Calculated properties

| Compound | Space group | Case | Theory | Remark | Result |
|---|---|---|---|---|---|
| monoclinic Y2Pt2In3(001) slab | #12 | slab thickness = 20.3 Å | HISS | - | density of states within about 0.2 eV of the Fermi energy 0.497 states/eV per atom |
| hexagonal HfTiGe(10-10) slab | #189 | slab thickness = 18.2 Å | r2SCAN+SOC | - | density of states within about 0.2 eV of the Fermi energy 0.731 states/eV per atom |
| monoclinic Zr3InC(110) slab | #12 | slab thickness = 8.4 Å | r²SCAN | - | density of states within about 0.2 eV of the Fermi energy 0.750 states/eV per atom |
| TaW2Mo | - | (010)-oriented film, thickness ≈ 11 Å, indices referred to the ordered cell, Ru substituted for the outermost Mo | r²SCAN | - | density of states within about 0.2 eV of the Fermi energy 0.560 states/eV per atom |
| trigonal Pt2In3 | #164 | - | MS0 | - | density of states within about 0.2 eV of the Fermi energy 0.204 states/eV per atom |
| trigonal La3P2S(11-20) slab | #164 | slab thickness = 8.4 Å | r²SCAN | - | density of states within about 0.2 eV of the Fermi energy 0.436 states/eV per atom |
| hexagonal AlTiSiN(10-10) slab | #186 | slab thickness = 7.4 Å | DFT-LDA | doubtful: the cells may differ in a second way, such as a distortion that only some of them made, so their differences needn't come from the stated change | density of states within about 0.2 eV of the Fermi energy 0.660 states/eV per atom |
| MnPt2Al | - | (110)-oriented film, approximately 12 Å thick, with In on the outermost Al sites | HSE | - | density of states within about 0.2 eV of the Fermi energy 0.276 states/eV per atom; spin polarisation near the Fermi level -5.55 %; maximum site-projected spin moment 4.500 μB |